DFT (r2SCAN) run on substitutional Mn on the Co site at the Σ3 (112)[1-10] symmetric tilt grain boundary in CoSi2 (fluorite structure), substituting for Co 1.2 Å from the boundary plane, one solute atom per 1.04 nm² (remark: not checked against measurements) finished: segregation energy relative to a substitutional site in bulk CoSi2 (negative = favorable segregation) = -0.54 eV